DFT results

La3BiO3 (space group C2/m) was studied in r2SCAN + SOC (remark: The undoped crystal's own electrons and holes change the coefficient by 10 μV/K or more up to 10¹⁸ per cm³ at 600 K and up to 10¹⁹ at 900 K, and the second set's often at heavier doping and lower temperature too. Those values hang on the gap, and on giving electrons and holes the same relaxation time. r2SCAN usually makes a gap too narrow), where its intrinsic Seebeck coefficient along the least conductive principal axis at 300 K equals -761 μV/K.
Ti2CBi (space group Pmmn) was studied in r2SCAN+rVV10, where its elastic tensor component C55 equals 9.0 GPa.
Mn(Sn) in SnBe2GeP4 (space group I-4, #82) (in the growth that favours it most) was studied in r2SCAN with HSE06 band edges, where its E_form (E_F at midgap) equals 1.25 eV.
In5IrSc6 (space group Immm, #71) was studied in r2SCAN, where its electric field gradient V_zz at Ir equals -11.8 ×10²¹ V/m², its Ir-site field-gradient asymmetry parameter equals 0.42, its Ir quadrupolar coupling constant C_Q (absolute value) equals 234 MHz and its Ir NQR frequency ν_NQR (highest line) equals 120 MHz.
Eu2Os3B5 (space group C2) was studied in r2SCAN+U, where its Curie–Weiss temperature equals 43 K.
Y3FeC4 (space group Immm) was studied in r2SCAN + SOC, where its m_orb(Fe) for M ∥ [0 0.04 1] equals 0.061 Bohr magnetons and its m_orb(Fe) for M ∥ [0 1 −0.01] equals 0.050 Bohr magnetons.
V2ScSr3O9 (space group P-3m1, #164) was studied in r2SCAN, where its T_Curie equals 234 K.
The 197Au Mössbauer spectrum of Sr8Mg2Au (space group C2/m) was studied in r2SCAN, where its Au Mössbauer ΔE_Q equals -2.03 mm/s, its electric field gradient V_zz at Au equals -17.7 ×10²¹ V/m² and its Au-site field-gradient asymmetry parameter equals 0.70.
Within HSE06 + SOC, electrons in Ca3(PO4)2 (space group R-3m) is found to have a S (300 K, doping 1e+18 cm⁻³) of -421 μV/K, a S (300 K, doping 1e+19 cm⁻³) of -233 μV/K, a S (300 K, doping 1e+20 cm⁻³) of -121 μV/K and a S (300 K, doping 1e+21 cm⁻³) of -59 μV/K.
SnIrBaGe2 (space group I4mm, #107) was studied in r2SCAN, where its electric field gradient V_zz at Ir equals 1.54 ×10²¹ V/m² and its Ir-site field-gradient asymmetry parameter equals 0.00.
WLaSr2N4 (space group Pmn2_1, #31) was studied in HSE06, where its computed band gap E_g equals 0.37 eV.
Ga2CoLa3 (space group C2/c, #15) was studied in r2SCAN, where its Ga 4s PDOS per atom integrated over occupied states equals 1.1, its normalized first moment of the occupied Ga 4s projected density of states about E_F equals -6.25 eV, its Ga 4p PDOS per atom integrated over occupied states equals 2.2 and its normalized first moment of the occupied Ga 4p projected density of states about E_F equals -1.73 eV.